Computed values

We ran DFT-r2SCAN on an ordered alloy with Zn substituting for 1 of 16 Mo atoms in molybdenum (#229) (Mo15Zn (Pm-3m), neutral cell) (remark: good to about 1 Å³) and found that its solute-induced change in volume ΔV per atom of zinc, referenced to the pure matrix is -1.5 Å3.